Computed values

bare ruthenium(0001), reaction Ru(dmbd)(CO)3 → Ru(dmbd)(CO)2* + CO* (Ru(dmbd)(CO)3 = tricarbonyl(2,3-dimethylbutadiene)ruthenium) at a full inhibitor layer of (dimethylamino)trimethylsilane (bound by SiMe3(NMe2) → SiC5H14N* + ½ H2; 1.9 per nm²), 1.57 nm² cell, gas at 10 Pa by transition-state theory on r²SCAN+rVV10 (remark: not checked against measurements; from a constrained structure, not a true saddle; the inhibitors move aside, over an unknown barrier; the rate leaves out the wait in a deeper state, so may be far too fast; the top may be a constrained point on the way into the layer; with estimated vibrations) → common logarithm of the net per-site reaction rate in s⁻¹ at 150 °C, competition from other reactions ignored -12.0, common logarithm of the net per-site reaction rate in s⁻¹ at 250 °C, competition from other reactions ignored -10.2, common logarithm of the net per-site reaction rate in s⁻¹ at 350 °C, competition from other reactions ignored -8.9
a-SiO2 with a surface OH coverage of 4.1 per nm², reaction Mo(cht)(CO)3 → Mo(cht)(CO)2* + CO (Mo(cht)(CO)3 = tricarbonyl(cycloheptatriene)molybdenum), 1.45 nm² cell, gas at 10 Pa by transition-state theory on optB88-vdW//r²SCAN+rVV10 (remark: r2SCAN+rVV10 missed its lab check on sticking probabilities; one patch of a glass that a learned potential made; the slab has a lower form) → common logarithm of the net per-site reaction rate in s⁻¹ at 150 °C, competition from other reactions ignored -7.3, common logarithm of the net per-site reaction rate in s⁻¹ at 250 °C, competition from other reactions ignored -5.8, common logarithm of the net per-site reaction rate in s⁻¹ at 350 °C, competition from other reactions ignored -5.0, common logarithm of the net per-site reaction rate in s⁻¹ at 450 °C, competition from other reactions ignored -4.5
a-HfO2 with a surface OH coverage of 6.7 per nm², reaction [C5H7O2]* + Hf(MeCp)2Me(OMe) → Me* + [C5H7O2]Hf(MeCp)2(OMe)* (Hf(MeCp)2Me(OMe) = methoxo(methyl)bis(methylcyclopentadienyl)hafnium) at a full inhibitor layer of acetylacetone (enol) (bound by Hacac + OH* → C5H7O2* + H2O; 3.3 per nm²), 1.19 nm² cell, gas at 10 Pa by transition-state theory on optB88-vdW//r²SCAN+rVV10 (remark: not checked against measurements; a product has no bond to the surface, and might desorb; an unconfirmed saddle; one patch of a glass that a learned potential made; the product can fall back, so it assumes a further step that takes 1 s; with estimated vibrations) → common logarithm of the net per-site reaction rate in s⁻¹ at 150 °C, competition from other reactions ignored -18.2, common logarithm of the net per-site reaction rate in s⁻¹ at 250 °C, competition from other reactions ignored -15.8, common logarithm of the net per-site reaction rate in s⁻¹ at 350 °C, competition from other reactions ignored -15.8
bare tungsten(110), reaction Hf(NMe2)4 → Hf(NMe2)3* + NMe2* (Hf(NMe2)4 = tetrakis(dimethylamido)hafnium) at a full inhibitor layer of butyl(dimethylamino)dimethylsilane (bound by SiMe2(nBu)(NMe2) → SiC8H20N* + ½ H2; 2.0 per nm²), less one molecule per cell,, 1.48 nm² cell, gas at 10 Pa by transition-state theory on optB88-vdW//r²SCAN+rVV10 (remark: not checked against measurements; from a constrained structure, not a true saddle; the product can fall back, so it assumes a further step that takes 1 s; the top may be a constrained point on the way into the layer; with estimated vibrations) → common logarithm of the net per-site reaction rate in s⁻¹ at 150 °C, competition from other reactions ignored -0.7, common logarithm of the net per-site reaction rate in s⁻¹ at 250 °C, competition from other reactions ignored -4.2, common logarithm of the net per-site reaction rate in s⁻¹ at 350 °C, competition from other reactions ignored -6.7